DFT results

* ordered PbS0.75Te0.25 (100) surface (C2/m, #12), film thickness 21.3 Å: MACE-MPA-0 (machine-learned potential) surface energy 0.26 J/m2
* rock-salt TiN (Fm-3m), (001) surface, 14.7 Å film: PBE (remark: doubtful: it includes the strain energy of another functional's geometry) surface energy 1.33 J/m2
* PdSe2 (Pa-3), (001) surface, 6.3 Å film: PBE surface energy 0.18 J/m2
* dinickel boride (101) surface (I4/mcm, #140), film thickness 6.4 Å: vdW-DF2 (remark: doubtful: it includes the strain energy of another functional's geometry) surface energy 1.68 J/m2
* chromium metal (110) surface (Im-3m, #229), film thickness 16.1 Å: MACE-MPA-0 (machine-learned potential) surface energy 3.07 J/m2 [experimental value: Cr (Im-3m): mean surface energy = 2.3 J/m² (at the melting point)]
* ordered In0.5Ga0.5As (010) surface (Cm, #8), film thickness 8.3 Å: PET-OMAD-S (machine-learned potential) surface energy 0.55 J/m2
* lanthanum lutetium oxide (100) surface (Pnma, #62), film thickness 5.9 Å: LDA surface energy 1.30 J/m2
* ordered W0.75Mo0.25 (010) surface (Cmmm, #65), film thickness 8.9 Å: LDA surface energy 3.51 J/m2
* La4N2Se3 (100) surface (Pnnm, #58), film thickness 10.8 Å: PBEsol (remark: doubtful: it includes the strain energy of another functional's geometry) surface energy 0.96 J/m2
* PbSnSTe (R3m), (11-20) surface, 8.8 Å film: PBE surface energy 0.17 J/m2
* VNbO4 (100) surface (P-421m, #113), film thickness 4.7 Å: CHGNet 0.3.0 (machine-learned potential) surface energy 0.66 J/m2
* Ir2ZnSi2 (0001) surface (P-3m1, #164), film thickness 16.5 Å: PBEsol (remark: doubtful: it includes the strain energy of another functional's geometry) surface energy 1.47 J/m2
* TaMo (010) surface (Cmmm, #65), film thickness 14.0 Å: EAM (force field) surface energy 2.15 J/m2
* Mg2ZnSi2 (P2/c), (001) surface, 16.7 Å film: PBEsol surface energy 0.83 J/m2
* Ru2Al3 (I4/mmm), (001) surface, 21.5 Å film: LDA (VWN) (remark: doubtful: it includes the strain energy of another functional's geometry) surface energy 1.50 J/m2
* BaAl4 (100) surface (I4/mmm, #139), film thickness 6.9 Å: PET-OMAD-S (machine-learned potential) surface energy 0.79 J/m2
* anti-CdI2-type Ti2O (P-3m1), (10-11) surface, 11.4 Å film: PW91 (remark: doubtful: it includes the strain energy of another functional's geometry) surface energy 1.56 J/m2
* RuPtGeSi (001) surface (P21, #4), film thickness 9.9 Å: PET-OMAD-S (machine-learned potential) surface energy 1.80 J/m2
* CoAgSn2 (100) surface (Pmn21, #31), film thickness 7.8 Å: PBE (remark: doubtful: it includes the strain energy of another functional's geometry) surface energy 0.43 J/m2
* InGaAlAs3 (11-20) surface (P3m1, #156), film thickness 6.2 Å: PBEsol surface energy 0.69 J/m2
* hexagonal antiperovskite Ba3NBi (10-10) surface, film thickness 20.2 Å: AM05 (remark: doubtful: it includes the strain energy of another functional's geometry) surface energy 0.46 J/m2
* zinc-blende CdTe (F-43m), (110) surface, 11.7 Å film: PBE surface energy 0.21 J/m2
* alpha-cadmium sulphate (100) surface, film thickness 16.4 Å: PBE+D3(BJ) (remark: doubtful: it includes the strain energy of another functional's geometry) surface energy 0.64 J/m2
* CaCd2C3N6 (010) surface (C2/m, #12), film thickness 10.7 Å: SCAN (remark: doubtful: it includes the strain energy of another functional's geometry) surface energy 0.55 J/m2